First-principles data

crystal & case & theory & remark & ΔEf (charge 0) [eV] \\
\hline
nitrogen incorporated in place of oxygen in an amorphous InGaZnO4 network quenched at 270 kelvin per picosecond & O site, original bond lengths Ga–O 1.84 Å, Zn–O 2.05 and 2.18 Å, In–O 2.14 Å, EF at the CBM, referenced to ½N2 and ½O2 & DFT-r2SCAN & a learned potential made the glass; not checked against measurements, and a related check on crystals missed; a single hole may be bound too weakly; one site in one model & 4.77 \\